Computed values

Q: What does PBE+D3(BJ) give for TiSnS3Se [P3m1] (-4.5% biaxial strain in the (0001) plane)?
A: The a is 3.394 Å, the lattice constant c is 11.85 Å, the calculated density is 4.798 g/cc, the mean NN distance is 2.478 Å, the minimum first-shell coordination distance d_min of Se is 2.553 Å and the longest center-to-vertex distance in the Se coordination polyhedron is 2.553 Å.

Q: What does PBEsol give for Ti2PbSrO6 [I-42m, no. 121] (under an applied pressure of 4 GPa)?
A: The a is 5.478 Å, the lattice constant c is 7.804 Å, the calculated density is 6.900 g/cc, the mean NN distance is 2.081 Å, the minimum first-shell coordination distance d_min of O is 1.947 Å and the longest center-to-vertex distance in the O coordination polyhedron is 1.951 Å.

Q: What does PBEsol give for GaAl2InPAs3 [Pm, no. 6] (+0.5% isotropic strain within the (001) plane)?
A: The a is 5.724 Å, the length of lattice vector b is 4.058 Å, the lattice constant c is 8.089 Å, the calculated density is 4.367 g/cc, the mean NN distance is 2.439 Å and the minimum first-shell coordination distance d_min of P is 2.366 Å.

Task: estimate the PBE result for AgNd2LiAs4 [P-4m2, no. 115].
Answer: a 4.015 Å, lattice constant c 10.53 Å, calculated density 6.878 g/cc and mean NN distance 2.811 Å

Q: What does PBE give for InScYN3 [P-3m1, no. 164] (+3% isotropic strain within the (0001) plane)?
A: The a is 3.444 Å, the lattice constant c is 16.00 Å, the calculated density is 5.876 g/cc, the mean NN distance is 2.377 Å, the minimum first-shell coordination distance d_min of N is 2.320 Å and the longest center-to-vertex distance in the N coordination polyhedron is 2.444 Å.

Experiment gives unstrained YAlO3 (orthorhombic perovskite, Pnma) a density of 5.35 g/cm³.
Q: What does PBEsol give for yttrium orthoaluminate [Imma, no. 74] (+0.75% strain applied along the [001] axis)?
A: The a is 5.186 Å, the length of lattice vector b is 7.387 Å, the lattice constant c is 5.277 Å, the calculated density is 5.385 g/cc, the mean NN distance is 1.959 Å and the minimum first-shell coordination distance d_min of Y is 2.228 Å.

Q: What does PBE give for Ag5CuSn2 [Pmm2] (+2.4% uniaxial strain along [100])?
A: The a is 4.899 Å, the length of lattice vector b is 5.911 Å, the lattice constant c is 5.192 Å, the calculated density is 9.280 g/cc, the mean NN distance is 2.913 Å and the minimum first-shell coordination distance d_min of Sn is 2.924 Å.

Q: What does PBE give for GeTiO3 [Pm-3m, no. 221] (under an applied pressure of 3 GPa)?
A: The a is 3.862 Å, the calculated density is 4.858 g/cc, the mean NN distance is 2.091 Å and the average distance from the Ge site to its 12 nearest neighbors is 2.731 Å.

Experiment gives PdMn (Pm-3m) a = 3.16 Å (β, CsCl type, approximate).
Task: estimate the LDA result for PdMn [Pm-3m, no. 221].
Answer: a 3.002 Å, calculated density 9.902 g/cc and mean NN distance 2.600 Å

Task: estimate the PBE+D3(BJ) result for GaTlSeTe [P-6m2, no. 187] (under an applied pressure of 1 GPa).
Answer: a 4.057 Å, lattice constant c 16.43 Å, calculated density 6.816 g/cc, mean NN distance 2.671 Å and average distance from the Tl site to its 4 nearest neighbors 2.845 Å

Task: estimate the rev-vdW-DF2 result for ordered Sn0.25Ge0.75Se [Pm, no. 6] (remark: doubtful).
Answer: a 4.437 Å and minimum first-shell coordination distance d_min of Sn 2.787 Å

Task: estimate the PBEsol result for Ni6GeSi5 [Pmm2, no. 25] (-2.4% isotropic strain within the (001) plane).
Answer: a 2.950 Å, length of lattice vector b 3.187 Å, lattice constant c 14.33 Å, calculated density 6.966 g/cc, mean NN distance 2.343 Å and minimum first-shell coordination distance d_min of Si 2.330 Å

Task: estimate the PBEsol result for HfSnS2Se2 [Cm].
Answer: a 12.81 Å, length of lattice vector b 7.480 Å, lattice constant c 7.322 Å, calculated density 5.911 g/cc, mean NN distance 2.579 Å and angle between the a and c axes of the conventional cell 123.7 °

Q: What does PBEsol give for Mg6N2PSb [P4/mmm, no. 123] (-3.6% strain applied along the [110] axis)?
A: The a is 4.180 Å, the lattice constant c is 8.579 Å, the calculated density is 3.622 g/cc, the mean NN distance is 2.261 Å, the minimum first-shell coordination distance d_min of Sb is 2.894 Å and the longest center-to-vertex distance in the Sb coordination polyhedron is 3.065 Å.

Q: What does PBE+D3(BJ) give for GaInSSe [P3m1, no. 156] (+1.5% isotropic strain within the (0001) plane)?
A: The a is 3.870 Å, the lattice constant c is 15.97 Å, the calculated density is 4.739 g/cc, the mean NN distance is 2.516 Å, the minimum first-shell coordination distance d_min of Se is 2.503 Å and the longest center-to-vertex distance in the Se coordination polyhedron is 2.623 Å.

Task: estimate the PBE result for BaPd2SbBi [Pmm2, no. 25] (+1.2% isotropic strain within the (001) plane).
Answer: a 4.927 Å, length of lattice vector b 4.937 Å, lattice constant c 10.82 Å, calculated density 8.591 g/cc, mean NN distance 2.930 Å and minimum first-shell coordination distance d_min of Pd 2.713 Å